{"formula": "zincblende CSi", "case": "Mn(Si) defect, 3C polytype, charge 0, spin 3/2, about Cs symmetry, nucleus: Si with 4 C at 1.85 to 1.89 Å, 3.13 Å from the atom with the most spin", "xc": "DD-PBE0 on HSE06 geometries", "remark": "the isotropic part lacks core polarization", "isotropic hyperfine constant a(²⁹Si) [MHz]": -12.4, "²⁹Si dipolar hyperfine coupling T (A∥ = a_iso + 2T) [MHz]": -0.94}
{"formula": "a CuInP2S6-type monolayer of CuInP2Se6", "case": "at +4% biaxial strain, relaxed from a polar start, dipole pointing up", "xc": "HSE06 on r2SCAN+rVV10 geometries", "remark": "not checked against measurements", "VBM at K relative to the vacuum level above [eV]": -6.199, "E_CBM at Γ w.r.t. the vacuum above the top surface [eV]": -4.578}